Calculated properties

Formula  System  Functional  Remark  E_form from bulk monoclinic P21/c and free molecular H2O at 0 K [meV per cation]  Polymorph energy of the bulk from which the slab was cut, measured from the monoclinic (P21/c) bulk [meV per cation]
isolated slab with 6 metal-atom layers built from bulk ferroelectric Pca21 HfO2 in the (100) orientation  polar axis c, with 2 H2O taken up on each face per 25 Å² cell  HSE06 on r2SCAN+rVV10 geometries  not checked against measurements  77.6  72.4